Calculated properties

LDA on r²SCAN+rVV10 geometries run on freestanding (11-20)-oriented film of wurtzite ZnO (P63mc, 10 cation layers thick), after adsorption of 2 H2O per 29 Å² on each of the two surfaces (remark: not checked against measurements) finished: energy relative to the bulk wurtzite (P63mc) phase and free H2O at 0 K = -108.1 meV per cation
r²SCAN+rVV10 run on freestanding (11-20)-oriented film of wurtzite AlN (P63mc, 10 cation layers thick), after adsorption of 3 H2O per 27 Å² on each of the two surfaces (remark: not checked against measurements) finished: energy relative to the bulk wurtzite (P63mc) phase and free H2O at 0 K = -404.0 meV per cation